Fe4Co6MnNi5 [Fmmm]
functional: MEAM (force field)
remark: doubtful: the cell and its end members may not have kept one structure
energy of mixing from Fe2Co3Ni3 and Fe2Co3Mn3 in the Pmmm structure: -1.810 meV/atom